First-principles data

When GaAg$_2$Rb$_3$S$_4$ [P2$_1$/c] is calculated with r²SCAN+rVV10, from the elastic constants, the longitudinal sound speed of a polycrystal is 3.01 km/s, the shear sound speed of a polycrystal is 1.51 km/s and the Debye temperature from the elastic constants is 160 K.

When Pt$_2$Pd$_3$K$_4$Cs$_6$C$_{10}$ [Cm] is calculated with r²SCAN, from the elastic constants, the longitudinal sound speed of a polycrystal is 3.49 km/s, the shear sound speed of a polycrystal is 1.78 km/s and the Debye temperature from the elastic constants is 150 K.